{"formula": "isolated Pt adatom on Cu(100) under 1.5% biaxial tensile strain", "xc": "transition-state theory on RPBE with r2SCAN+rVV10's prefactor", "remark": "not checked against measurements; the prefactor is assumed, and may be tenfold off", "rate per path of exchange with a surface atom (25 °C) [s⁻¹]": 610, "rate per path of exchange with a surface atom (100 °C) [s⁻¹]": 52000, "rate per path of exchange with a surface atom (250 °C) [s⁻¹]": 8.4e+06, "rate per path of exchange with a surface atom (400 °C) [s⁻¹]": 1.4e+08}